Calculated properties

Q: What does harmonic transition-state theory on rev-vdW-DF2 give for the Cl-transfer step from adsorbed SiHCl to the Ru(0001) surface, SiHCl* → SiH* + Cl* (remark: this method missed its lab check on barriers; the barrier may be far too high, as the path may not begin at the reactant's lowest pose)?
A: The log₁₀ of the forward rate constant kf (s⁻¹) at 200 °C is 8.6, the log₁₀ of the forward rate constant kf (s⁻¹) at 300 °C is 9.3, the log₁₀ of the forward rate constant kf (s⁻¹) at 400 °C is 9.8 and the 300 °C reverse rate constant per site at unit coverages, log10(k/s⁻¹) is 5.8.